Task: estimate the WC result for CoTc [P4/mmm].
Answer: (ρλ)_ab 4.428 10⁻¹⁶ Ω m² and ρλ figure of merit for c-axis transport 5.818 10⁻¹⁶ Ω m²

Task: estimate the DFT-PBEsol result for AgIr [P4/mmm].
Answer: (ρλ)_ab 4.073 10⁻¹⁶ Ω m² and ρλ figure of merit for c-axis transport 7.891 10⁻¹⁶ Ω m²